Computed values

crystal & space group & theory & remark & result \\
\hline
tetragonal CsCaSb & P4/nmm & DFT (PBEsol) & - & CBM effective mass 0.30 m_0 \\
trigonal Ba$_{3}$CaFeRuO$_{9}$ & P3m1 & DFT (PBEsol) & doubtful & incompressibility 129 GPa \\